Simulation summary

D03-ordered triiron aluminide; r2SCAN; DOS within ~0.4 eV of E$_F$ 0.767 states/eV per atom; spin polarization P close to the Fermi level -55.53 %; highest spin moment of any atom 2.589 μ_B [experimental value: ordered moment 2.16 μB (DO3, for Fe, 298 K, Fe_II site (8 Fe neighbours), spin moment, neutron diffraction)]
SrPdZnGe$_2$ [I$\bar{4}$m2, #119], Zn$_\text{Pd}^{0}$, 25-atom cell; PBEsol; DOS within ~0.4 eV of E$_F$ 0.311 states/eV per atom
Cu3NiTe4 [P-43m]; r2SCAN; DOS within ~0.4 eV of E$_F$ 0.707 states/eV per atom; G$_{VRH}$ 11.84 GPa; isotropic Young's modulus in the Voigt–Reuss–Hill (VRH) scheme 31.43 GPa; single-crystal elastic constant C11 40.77 GPa; single-crystal elastic constant C12 25.12 GPa; single-crystal elastic constant C44 15.63 GPa
Pd$_5$Ag$_2$Bi [C2/m, #12], Bi$_\text{Ag}^{0}$, 32-atom cell; PBEsol; DOS within ~0.4 eV of E$_F$ 0.449 states/eV per atom